Calculated properties

formula	symmetry	system	method	result	measured
Sc4N2S3	#52	-	DD-r2SCANH	DD-r²SCANH direct–fundamental gap difference Eg,dir − Eg 0.07 eV	-
NaCaScF6	#174	-	r2SCAN	G-modulus 46.9 GPa; elastic modulus 121 GPa	-
VCl2·H2O	#63	-	r2SCAN+rVV10	crystal density 2.35 g/cc; energy relative to competing phases 39 meV/atom; atomisation energy per atom 3.91 eV per atom	-
Sr2Mg(BO3)2	#12	-	PBE	formation enthalpy -2.80 eV per atom	-
thallium tetrafluoroaluminate	#127	-	HSE06	calculated smallest valence-to-conduction band separation at the same k-point 5.45 eV	-
manganese(II) fluoride	#227	-	r2SCAN+U	formation enthalpy -2.72 eV per atom	MnF2 (P42/mnm): formation enthalpy = -795 kJ/mol, or -2.747 eV/atom (single crystal, 298 K)
Pb2MgF6	#139	-	PBE0	calculated smallest valence-to-conduction band separation at the same k-point 6.94 eV; crystal density 7.44 g/cc; energy relative to competing phases 27 meV/atom	-
Rb2Pt4AgTl3	#115	-	r2SCAN	formation enthalpy -0.10 eV per atom	-
Tl4Pb3Se5	#166	-	HSE06	calculated smallest valence-to-conduction band separation at the same k-point 0.61 eV	-
NaLuO2	#166	-	HSE06	calculated bandgap energy 5.59 eV	-
Zr2Be3Si	P6/mmm	-	r2SCAN	formation enthalpy -0.51 eV per atom	-
LiTmAg3Al	#160	-	r2SCAN	average volume per atom 18.9 Å³/atom	-
TaReO2(PO4)2	P-1	-	r2SCAN	calculated smallest valence-to-conduction band separation at the same k-point 0.30 eV	-
AlMoO4	#65	-	r2SCAN+U	crystal density 5.17 g/cc	-
YB4	P4/mbm	no spin	r2SCAN	formation enthalpy -0.66 eV per atom	YB4 (UB4 type, P4/mbm): formation enthalpy = -261.7 kJ/mol (298 K, reaction calorimetry with Pt)
MgCu2-type SrAl2	#227	spin-paired calculation	PBE	crystal density 3.31 g/cc; atomisation energy per atom 3.08 eV per atom; total density of states (TDOS) at EF 0.49 per eV per atom	SrAl2 (orthorhombic, Imma): density = 3.12 g/cm³